Calculated properties

At the r2SCAN+U+rVV10 level, monoclinic CuZrI$_6$ (No. 5) shows a net spin moment of 0.00 μB per atom.
At the r²SCAN level, orthorhombic FeNiCu (No. 44) shows a net spin moment of 1.20 μB per atom.
At the r²SCAN level, K3TcO3 (Cmcm) shows a net spin moment of 0.00 μB per atom.
According to r²SCAN, rhombohedral ZrFe$_3$ (No. 166) has a net spin moment of 1.50 μB per atom.